First-principles data

With PBEsol, we obtain for MoIr in P4/mmm (remark: without LO-TO splitting) an ω_max(Γ) of 170 1/cm.

With r2SCAN, we obtain for hexagonal Al3NP2 in #186 an electron band mass of 0.21 mₑ.

Calculations on BaSrNb2O6 in Fm-3m with AM05 yield a density of states N(E) averaged over approximately EF ± 0.2 eV of 0.236 states/eV per atom.

Calculations on Zn4S3Te in R3m with r2SCAN yield a V/N of 21.7 Å^3/atom.